Calculated properties

Compound, Space group, Case, Method, Remark, Surface energy [J/m²]
AlB2P2As, C2, "(100) surface, 15.4 Å film", r2SCAN+SOC, doubtful: it includes the strain energy of another functional's geometry, 1.3
Sr3Bi2, P-3m1, "(11-20) surface, 8.4 Å film", GGA-PBEsol, -, 0.5